Ge(111) with one Br on each top Ge atom, etch step (*Ge)3GeBr + F2(g) → (*Ge)2GeBrF + *GeF (F2 breaking the Ge-Ge back bond), 1.25 nm² cell by r²SCAN+rVV10 (remark: other bonds change too) -> length of the new Ge-F bond in the product (shorter of two) 1.79 Å, length of the new Ge-F bond in the product (longer of two) 1.85 Å